Simulation summary

Crystal  Symmetry  Theory  Remark  Energy of mixing from SrPtAs2 and SrPtSb2 in the Cmcm structure [meV/atom]
Pt2Sr2SbAs3  Amm2  BEEF-vdW  doubtful: it includes the strain energy of another functional's geometry  15.52